DFT results

orthorhombic CFe4Ge2Mn2 (Fmmm, no. 69) by r²SCAN -> number of 4p electrons per germanium atom in filled states 3.3, occupied Ge 4p band centre relative to EF -4.13 eV, number of 2p electrons per carbon atom in filled states 3.6, occupied C 2p band centre relative to EF -5.06 eV
cubic ytterbium(III) sulfide (Yb2S3) (Ia-3, no. 206) by r²SCAN+rVV10 -> Bader volume averaged over Yb sites 14.8 Å^3, Bader volume averaged over S sites 30.7 Å^3
monoclinic Na2PdRh2Se6 (C2/m, no. 12) by r²SCAN + spin-orbit coupling -> spin-orbit-induced spin splitting in the valence band 0.00 meV, linear-in-k valence-band spin-splitting parameter 0.00 eV Å, CB spin splitting 0.00 meV, conduction-band spin-splitting coefficient α 0.00 eV Å
tetragonal CoMnTaTi (P4mm, no. 99) by r²SCAN -> ħω_p 4.06 eV, Fermi velocity vF (rms) 3.78 ×10⁵ m/s, product of resistivity and mean free path 12.2 ×10⁻¹⁶ Ω m², smallest intraband plasma frequency 3.92 eV, maximum Drude plasma frequency 4.33 eV, electrical resistivity times electron mean free path (ρ·λ) for transport along the best axis 10.6 ×10⁻¹⁶ Ω m²
orthorhombic AsCaPd (Pnma, no. 62) by r²SCAN -> number of 4d electrons per palladium atom in filled states 9.4, occupied Pd 4d band centre relative to EF -3.03 eV, number of 4s electrons per arsenic atom in filled states 1.7, occupied As 4s band centre relative to EF -11.20 eV, number of 4p electrons per arsenic atom in filled states 4.2, occupied As 4p band centre relative to EF -3.06 eV
tetragonal yttrium chromate(V) (YCrO4) (I4_122, no. 98) by r²SCAN+U -> opposite-spin valence band edge below the VBM 2.08 eV, conduction band edge splitting ΔEc between spin channels 0.65 eV
monoclinic Gd3O8Re (P2_1/c, no. 14) by r²SCAN shifted to the HSE06 gap -> photon energy at which the direct absorption coefficient reaches 1 μm⁻¹ 3.14 eV, computed absorption onset relative to the band gap 0.11 eV, photon energy at which the direct absorption coefficient reaches 10 μm⁻¹ 3.39 eV, 589 nm absorption coefficient due to k-conserving transitions 0.00 per μm, η_max of an ideal 0.5 μm thick solar cell (direct transitions only) 3.1 %
triclinic C16H20CoO10 (P-1, no. 2) by r²SCAN+rVV10 -> magnetization M 0.06 Bohr magnetons per atom
Fe10OF19 (Amm2) by r²SCAN+U -> oxygen site moment 0.28 Bohr magnetons
orthorhombic BaLaZn10 (Pmmm, no. 47) by r²SCAN -> Bader volume averaged over Ba sites 25.6 Å^3, Bader volume averaged over La sites 22.9 Å^3, Bader volume averaged over Zn sites 17.6 Å^3
monoclinic Pb2Sn3SrTe6 (C2/m, no. 12) by r²SCAN+rVV10 -> nearest-neighbour Sn–Te distance 3.16 Å, nearest-neighbour Pb–Te distance 3.25 Å, nearest-neighbour Sr–Te distance 3.28 Å
orthorhombic CaCu3Sr (Cmcm, no. 63) by r²SCAN -> spectral width of the indefinite-permittivity range 0.00 eV, average interband ε₂ between 800 and 2500 nm 27